DFT results

Formula & Space group & System & Theory & Energy of formation [eV/atom] \\
\hline
Sc & #225 & no spin & r2SCAN+rVV10 & 0.10 \\